First-principles data

## HCOOH adsorbed on bare Pd(111), coverage 0.95 per nm², intact
rev-vdW-DF2 results
shortest O-Pd bond length between adsorbate and surface: 2.23 angstrom